Within HSE06 ΔSCF on r2SCAN+rVV10 geometries, an S atom (in a molecule with no bond to the surface; bonded to H and C; accepting an H bond from O) of intact adsorbed PhSH on (101)-oriented α-cristobalite SiO2 with a single-silanol surface concentration of 4.9 × 10¹⁴ cm⁻² (adsorbed at an areal density of 0.61/nm²) (remark: its lab check passed, but had no case like this) is found to have a S 2p3/2 core-electron binding energy (CEBE) from the adsorbate-free substrate's vacuum level on a scale anchored to one measured line of 169.26 eV.
Within HSE06, an O vacancy with added H near the interface of Al2O3 on Si(001) (0.2 Å into the amorphous Al2O3 from interface 1, the upper (001) face of Si against Al2O3) (remark: one site in one model; its depth differs with its charge; not checked against measurements) is found to have a binding energy (positive if bound) relative to interstitial H 6.4 Å into the amorphous Al2O3 (Fermi level at the CBM of Si) of -0.06 eV.
gaseous PO2H (name: hydridodioxophosphorus) was studied in ωB97M-V//ωB97X-D3(BJ), where its cation energy change on optimisation from the neutral molecule's geometry equals -0.46 eV.
Within PBE0-D3(BJ)//ωB97X-D3(BJ), the gas-phase DEA channel Ni(CO)3(PF3) + e⁻ → Ni(CO)3 + PF3⁻ (remark: not checked against measurements) is found to have a minimum energy thermochemically required for the reaction at 0 K of 1.35 eV.
Within B2GP-PLYP-D3(BJ)//ωB97X-D3(BJ), the gas-phase dissociative electron attachment e⁻ + Hf(OMe)3 → Hf(OMe)2⁻ + OCH3 (remark: not checked against measurements) is found to have a minimum energy thermochemically required for the reaction at 0 K of 4.78 eV.
Within PBEsol, the Σ27 (115)[1-10] symmetric tilt grain boundary in rock-salt MgO (remark: not checked against measurements) is found to have a specific grain boundary energy of 2.131 J/m2.
Within ωB97X-D3(BJ), gaseous Ga(tBu)2⁺ (singlet, cation of: bis(tert-butyl)gallium) is found to have a Hirshfeld charge of the gallium atom of 0.73 e and a Hirshfeld charge on each tert-butyl ligand of 0.13 e.
A surface Mo atom (bonded to O and 10 Mo, and to O of the adsorbate; 1.1 Å below the adsorbate-free surface's top heavy atom) beside intact adsorbed BuOH on Mo(110), with half a layer of O in threefold hollows (2×1) (coverage 0.89 per nm²) was studied in r2SCAN on r2SCAN+rVV10 geometries, where its ground-state Bader charge of Mo equals 0.52 e and its atoms-in-molecules (AIM) charge on Mo with the core vacancy present and its charge counted equals 0.09 e.
the reaction Ru(Me-amd)(CO)2* → Ru(CO)2* + Me-amd* on Ru(0001) (Me-amd: N,N'-dimethylacetamidinate) was studied in RPBE//rev-vdW-DF2 (remark: this method puts whole depositions too far uphill), where its ΔEr (each adsorbed species calculated separately) equals -0.07 eV.
Within PBE0-D3(BJ)//ωB97X-D3(BJ), the gas-phase dissociative electron attachment e⁻ + SiF(NH2)3 → SiF(NH2)2 + NH2⁻ (remark: not checked against measurements) is found to have a minimum energy thermochemically required for the reaction at 0 K of 4.15 eV.
Within harmonic transition-state theory on rev-vdW-DF2, the reaction cyclo[C(CCH3)CCHCHCH]* → cyclo[CCCHCHCH]* + CH3C* on Si-terminated CoSi2(111) (remark: this method missed its lab check on barriers) is found to have a log10 of the forward rate constant in s⁻¹ at 200 °C of -0.1, a log10 of the forward rate constant in s⁻¹ at 300 °C of 2.3, a log10 of the forward rate constant in s⁻¹ at 400 °C of 3.9 and a log10 of the reverse rate constant in s⁻¹ at 300 °C, per site at unit coverages of 8.6.
Within B3LYP-D4/C-PCM, the intermediate in the aqueous cleavage of the Ge-Ge bond of GeH2F-GeH3 (a cluster model of germanium) by F⁻ (3 further explicit waters, etchant at 1 mol/L, direct path with no adduct; at this point: with the bond broken and a new group on the center) is found to have a length of the Ge–Ge bond to the leaving group of 4.660 Å, an interatomic distance between Ge and O in the new bond of 2.143 Å and an entering group–reaction centre–leaving group bond angle of 41 °.
A15 Nb3Ga (geometry optimized at the r²SCAN level) was studied in r2SCAN+SOC (remark: the lattice has imaginary phonons at 295 K in one or more functionals), where its areal ballistic conductance for transport normal to the (001) plane equals 0.917 ×10¹⁵ S/m², its areal ballistic conductance for transport normal to the (110) plane equals 0.976 ×10¹⁵ S/m² and its areal ballistic conductance for transport normal to the (111) plane equals 1.00 ×10¹⁵ S/m².
A Zn atom (bonded to 4 O; 3.38 Å from the defect) at an O vacancy holding one H (charge +1; as H on metal; the missing O was bonded to 1 In and 2 Ga; nearest metals Ga at 1.9 Å, Ga at 1.9 Å, In at 2.7 Å, Zn at 3.4 Å and In at 3.5 Å) in amorphous InGaZnO_x (In/Ga/Zn molar ratio 1/3/2) was studied in r2SCAN (remark: such values missed their lab check; a learned potential made the glass), where its nuclear quadrupole coupling constant C_Q of ⁶⁷Zn equals 17.6 MHz and its quadrupolar asymmetry parameter ηQ equals 0.51.
near-interfacial V_O in a stack of nitrided SiO2 on the polar basal planes of 4H-SiC (in amorphous SiO2, 4.6 Å from interface 1 (nitrided SiO2 on Si-face 4H-SiC(0001)), site bonded to 2 Si) was studied in r2SCAN (remark: one site in one model; a metastable level in HSE06; the same calculation in HSE06 missed its lab check), where its position of the +2/+1 charge transition level relative to the valence-band maximum of 4H-SiC equals 0.01 eV.
orthorhombic ZrAu3 in Pmmn (with b the longer of the a and b axes) was studied in HSE06 (remark: not checked against measurements), where its total Fermi surface area, summed over both spins equals 21.4 Å⁻², its average Fermi velocity equals 6.45 ×10⁵ m/s and its electronic density of states at the Fermi energy, N(EF) equals 0.403 states/(eV atom).